DFT results

compound; system; theory; result
Si(100)-(2×1), with one Cl on each dimer atom; etch step (*Si)2(*SiCl)Si• + SF6(g) → (*Si)2(*SiCl)SiF + SF5(g) (the dangling bond taking F from SF6), 1.18 nm² cell; r2SCAN+rVV10; "change in the cell's outward dipole (at the transition state, from the surface before the step) 0.01 e Å; Hirshfeld charge of the reacting Si atom (at the transition state) 0.08 e; Hirshfeld charge of the reacting S atom (at the transition state) 0.61 e; Hirshfeld charge of the reacting F atom (at the transition state) -0.15 e; change in the cell's outward dipole (after the step, with any gaseous product gone, from the surface before the step) -0.07 e Å"
α-cristobalite SiO2(101) with 4.9 single silanols per nm²; "etch step (*O)3SnF + H2O(g) → (*O)2SnF(OH)···*OH (H2O adding across the Sn-O back bond; Sn in place of the reacting Si atom), 1.63 nm² cell"; r2SCAN+rVV10; change in the cell's outward dipole (with the products adsorbed, from the surface before the step) 0.09 e Å